At the r²SCAN+SOC level, As<sub>2</sub>SbSc<sub>6</sub>Se<sub>3</sub> (No. 12) shows a formation energy from the elements of -1.7 eV per atom. At the r²SCAN+D3(BJ)-ATM level, Na<sub>2</sub>O<sub>2</sub>Pd (No. 36) shows a formation energy from the elements of -1.3 eV per atom. At the PBEsol level, HNaSn (No. 11) shows a formation energy from the elements of -0.1 eV per atom. At the BEEF-vdW level, ordered CaSn<sub>0.5</sub>Si<sub>0.5</sub>As<sub>2</sub> (No. 82) shows a formation energy from the elements of -0.5 eV per atom. According to LDA, GeSiTi (No. 44) has a formation energy from the elements of -0.4 eV per atom. At the HSE06 level, AuCd<sub>2</sub>GaO<sub>4</sub> (No. 121) shows a formation energy from the elements of -1.0 eV per atom. According to HSE06, Ag<sub>3</sub>Li<sub>3</sub>O<sub>8</sub>Sb<sub>2</sub> (No. 146) (remark: doubtful: it includes the strain energy of another functional's geometry) has a formation energy from the elements of -1.1 eV per atom. At the r²SCAN+SOC level, Ga<sub>3</sub>Ti<sub>2</sub>Zn (No. 166) shows a formation energy from the elements of -0.4 eV per atom.